{"formula": "H_i in a-In-Ga-O (In:Ga = 1:1)", "case": "simulation cell of 180 atoms, sample ID 8", "xc": "r2SCAN + transition-state theory", "remark": "a learned potential made the glass; the activation energy is too high, to judge by measurements", "log10 of the defect diffusion coefficient in cm²/s for charge state +1 at 100 °C": -20.5, "log10 of the defect diffusion coefficient in cm²/s for charge state +1 at 200 °C": -16.3, "log10 of the defect diffusion coefficient in cm²/s for charge state +1 at 300 °C": -13.6, "log10 of the defect diffusion coefficient in cm²/s for charge state +1 at 400 °C": -11.7}
{"formula": "SiO2 (amorphous, dried, strained and exposed Si, free OH: 1.4/nm²)", "case": "N atom (in C9H24N3Zr; bonded to 2 C and Zr, and to Si of the surface) of reacted Zr(NEtMe)4 (split into C9H24N3Zr (on O and Si) and C3H8N (on Si)), coverage = 0.69/nm2", "xc": "HSE06 ΔSCF on r2SCAN+rVV10 geometries", "remark": "not checked against measurements; one small patch, and a learned potential made the glass; the surface is metastable, as it has a lower form; other products may be lower", "N 1s core-level shift with respect to N bound to 2 C and Zr in gaseous Zr(NEtMe)4 [eV]": 2.12}
{"formula": "β-Si3N4", "case": "C_i center, net magnetization 0 μB (q = +2), 1 μB (q = +1)", "xc": "HISS", "remark": "such values missed their lab check", "Franck–Condon relaxation energy in charge state +2 after a vertical transition from charge state +1 [eV]": 1.03, "Huang-Rhys parameter for charge state +2, from the relaxed geometry of charge state +1": 21, "effective phonon frequency ħΩ for charge state +2 in the +2/+1 configuration coordinate diagram [meV]": 42, "Franck–Condon relaxation energy in charge state +1 after a vertical transition from charge state +2 [eV]": 1.78, "Huang-Rhys parameter for charge state +1, from the relaxed geometry of charge state +2": 32, "effective phonon frequency ħΩ for charge state +1 in the +2/+1 configuration coordinate diagram [meV]": 52}
{"formula": "H adatom on the Mo(321) surface with an initial H areal density of 10.8 nm⁻²", "case": "slab area 1.11 × 10⁻¹⁴ cm² per cell", "xc": "optB88-vdW//rev-vdW-DF2", "remark": "the same calculation in rev-vdW-DF2 missed its lab check on clean surfaces", "reaction energy of formation from gaseous H2 [eV]": -0.33, "change in adsorbate binding energy from the clean surface (positive = weakened, negative = strengthened) [eV]": 0.43}
{"formula": "SiCl3I adsorbed on Si-terminated PtSi(011) (axes b < a < c)", "xc": "r2SCAN+rVV10//rev-vdW-DF2", "remark": "the same calculation in rev-vdW-DF2 missed its lab check", "adsorption energy E_ads (negative = bound) [eV]": -0.54, "E_form using HCl, SiH4, HI and H2 gases as references [eV]": -3.68}
{"formula": "pristine TiN(100)", "case": "Zr atom (bonded to 4 Cl, and to N of the surface) of intact adsorbed ZrCl4, coverage = 0.86/nm2", "xc": "r2SCAN+rVV10", "length of the Zr–Cl bond [angstrom]": 2.49, "Zr–N bond length to the surface [angstrom]": 2.07, "perpendicular height above the outermost heavy atom of the adsorbate-free substrate [angstrom]": 2.2}
{"formula": "gas-phase reaction BeEt2 → BeHEt + C2H4", "xc": "r2SCAN-D4//PBE0-D3(BJ)", "remark": "not checked against measurements; the saddle lies below the separated products", "one-step enthalpic barrier at 298 K [kJ/mol]": 113.4}
{"formula": "amorphous oxide with a metal composition of In:Ga:Zn = 3:2:1", "case": "O atom (bonded to 1 In and 2 Ga; 3.62 Å from the defect) at an O vacancy holding two H (charge 0; as two H on metals; the missing O was bonded to 2 In and 1 Zn; nearest metals In at 2.0 Å, Zn at 2.3 Å, In at 2.4 Å, Ga at 2.8 Å and Ga at 3.4 Å)", "xc": "HSE06 on r2SCAN geometries", "remark": "such values missed their lab check; a learned potential made the glass", "C_Q (e²qQ/h) of ¹⁷O [MHz]": 5.78}
{"formula": "O_i in a-Ga-Zn-O (Ga:Zn = 2:1)", "case": "at a site where it rests at charge 0 as a peroxide ion, with O bonded to Ga at 1.92 Å, Zn at 1.96 Å, and O bonded to Ga at 1.87 Å", "xc": "HSE06 hybrid DFT", "remark": "a learned potential made the glass; not checked against measurements, and a related check on crystals missed; the RPA puts such levels lower in energy; one site in one model", "(2−/0) defect level below the bottom of the conduction band [eV]": 1.84}
{"formula": "bare a-InGaZnO4 surface", "case": "N atom (bonded to 2 C and Sn) of intact adsorbed Sn(NMe2)4, coverage = 0.86/nm2", "xc": "r2SCAN on r2SCAN+rVV10 geometries", "remark": "one small patch, and a learned potential made the glass", "atoms-in-molecules (AIM) charge on N in the ground state [e]": -1.27, "N Bader charge (core-hole state, incl. hole charge) [e]": -1.19, "Bader electron gain ΔN of the adsorbate in response to core ionization (overestimates the transferred charge)": 0.22}
{"formula": "clean (100) surface of silicon with p(2×2) ordering of buckled dimers", "case": "O atom (in C3H9OSi; bonded to Si, and to Si of the surface) of reacted SiMe3(OMe) (split into C3H9OSi (on Si) and CH3 (on Si)), coverage = 0.85/nm2", "xc": "r2SCAN ΔSCF on r2SCAN+rVV10 geometries", "remark": "not checked against measurements; other products may be lower", "core-level O 1s binding-energy shift (relative to O bonded to C and Si in gaseous SiMe3(OMe)) [eV]": -1.20, "initial-state part of the O 1s shift (relative to O bonded to C and Si in gaseous SiMe3(OMe)) [eV]": 1.02, "final-state (screening) part of the O 1s shift (relative to O bonded to C and Si in gaseous SiMe3(OMe)) [eV]": -2.22}
{"formula": "bare Ir(111)", "case": "Cl atom (in Cl3OW; bonded to W, and to Ir of the surface; Cl-W 2.37 Å, Cl-surface Ir 2.45 Å) of reacted WOCl4 (split into Cl3OW (on Ir) and Cl (on Ir)), coverage 0.98 per nm²", "xc": "r2SCAN+rVV10", "remark": "other products may be lower", "perpendicular height above the outermost heavy atom of the adsorbate-free substrate [angstrom]": 2.5}
{"formula": "P21/c monoclinic phase of Hf0.5Zr0.5O2 with Al dopants at 12.5% of cation sites and charge-neutralizing O vacancies at 3.12% of sites", "case": "in-plane cell vectors of the polar phase's (111) plane scaled by 0% biaxial strain, own orientation of lowest energy, one special quasi-random Hf14Zr14Al4O62 cell", "xc": "GGA-PBEsol", "remark": "not checked against measurements", "orientationally averaged static dielectric constant, clamped cell": 22.6, "static relative permittivity perpendicular to the film, strain fixed, long axis ~55° and twofold axis ~55° from the normal, normal in its acute angle": 21.0, "orientationally averaged ε_∞": 4.88, "lowest principal static dielectric constant at constant strain": 17.4, "median principal value of the static relative permittivity tensor, constant strain": 22.6, "largest eigenvalue of the static dielectric tensor at fixed strain": 27.8}
{"formula": "amorphous HfO2 with 6.7×10¹⁴ OH/cm²", "case": "(cyclopentadienyl)tris(dimethylamido)hafnium adsorbed on a full inhibitor layer of butylphosphonic acid (bound by BuPO3H2 + OH* → PC4H10O3* + H2O; 3.3 per nm²), 1.19 nm² of surface per supercell", "xc": "r2SCAN+rVV10", "remark": "not checked against measurements; one patch of a glass that a learned potential made", "ΔE_ads for the molecularly adsorbed state (negative = stable) [eV]": -0.85}
{"formula": "the reaction NH3* → NH2* + H* on Ru(0001) precovered with 1.3 (EtCp) per nm²", "case": "1.59 nm² cell", "xc": "RPBE//rev-vdW-DF2", "remark": "the clean surface's cell may differ in width", "transition-state destabilization relative to the clean surface, both energies referenced to the gas (positive = less stable) [eV]": 0.27}
{"formula": "amorphous In-Ga oxide (In:Ga = 3:1)", "case": "Ga atom (bonded to 4 O; 3.71 Å from the defect) at interstitial H (charge -1; as H on metal; nearest metals In at 1.8 Å, In at 1.9 Å, Ga at 2.8 Å, Ga at 3.0 Å and Ga at 3.7 Å)", "xc": "LAK on r2SCAN geometries", "remark": "such values missed their lab check; a learned potential made the glass; usually not the lowest form at this charge", "⁷¹Ga QCC (C_Q) [MHz]": 15.9}
{"formula": "loss of neutral CO from W(CO)4(PH3)⁻ to form W(CO)3(PH3)⁻ in the gas phase", "xc": "ωB97M-V//ωB97X-D3(BJ)", "remark": "not checked against measurements", "E_diss at 0 K [eV]": 2.13}
{"formula": "transition structure for OsH(O)3(BH2O) formation by gas-phase addition of BH3 to OsO4", "case": "2-step reaction in the singlet state, step 2", "xc": "ωB97X-D3(BJ)", "B-H bond length (bond that breaks during the reaction) [angstrom]": 1.81, "B-H MBO (bond broken on reaction)": 0.19, "Os-H internuclear distance for the bond formed in going from reactants to products [angstrom]": 1.71, "Mayer bond order of the new Os–H bond made by the reaction": 0.67, "B-O internuclear distance for the bond formed in going from reactants to products [angstrom]": 1.40, "Mayer bond order of the new B–O bond made by the reaction": 1.01}
{"formula": "saddle point for the gas-phase Rh(CH2CHCH2)3 + SiCl4 → Rh(CH2CHCH2)2Cl + SiCl3CH2CHCH2 ligand-exchange reaction", "case": "singlet pathway", "xc": "ωB97X-D3(BJ)", "magnitude of the imaginary wavenumber [1/cm]": 204, "q_Hirshfeld (first reactant fragment) [e]": 0.02}
{"formula": "HfO2 on In-terminated InP(001)", "case": "O atom (bonded to 3 Hf at 2.03 to 2.29 Å; 2.2 Å into the amorphous HfO2 from the interface) in a stack", "xc": "HSE06 ΔSCF", "remark": "atoms' shifts narrowly missed their lab check; one small model of the interface", "E_B − ⟨E_B⟩ for O 1s (average taken inside the amorphous HfO2) [eV]": -0.18}
{"formula": "Si segregant at the N-terminated Ir(111)/TiN(111) coincidence interface", "case": "solute replacing the most open Ir atom, one per 1.02 nm², 16:13 surface-cell coincidence, 13.9° rotation, strain on TiN 0.8% and 0.8%", "xc": "r2SCAN meta-GGA", "remark": "not checked against measurements; an idealized interface, with no sites tried inside the TiN", "solute segregation energy, referenced to a substitutional site in bulk Ir (negative values favour segregation) [eV]": -0.68}
{"formula": "amorphous oxide with a metal composition of In:Ga:Zn = 2:1:2", "case": "O atom (neighbours Zn at 1.97 Å (which has 3 O), Zn at 2.00 Å (4 O), Zn at 2.00 Å (5 O), In at 2.29 Å (5 O); 2.99 Å from the defect) at an O vacancy holding one H (charge +1; as H on metal; the missing O was bonded to 1 In, 1 Ga and 1 Zn; nearest metals Ga at 1.8 Å, Zn at 1.9 Å, In at 2.2 Å, In at 3.5 Å and Ga at 3.5 Å)", "xc": "HSE06 ΔSCF on r2SCAN geometries", "remark": "not checked against measurements; a learned potential made the glass; without the cell's charged background, about 0.2 eV higher per unit of positive charge", "O 1s core-level shift (CLS) from the mean O binding energy in the pristine film [eV]": -0.09}
{"formula": "CHNHCHC* → CCHNHC* + H* on Ni(111)", "xc": "r2SCAN+rVV10//rev-vdW-DF2", "remark": "the same calculation in rev-vdW-DF2 missed its lab check", "barrier height from the adsorbed reactant to the transition state [eV]": 0.46}
{"formula": "SiHOC(CH3)(CHC(CH3)(O)) adsorbed on Ni/Si-terminated NiSi(010) (axes b < a < c)", "xc": "optB88-vdW//rev-vdW-DF2", "remark": "the same calculation in rev-vdW-DF2 missed its lab check", "E_form using CH4, H2O, SiH4 and H2 gases as references [eV]": 2.22}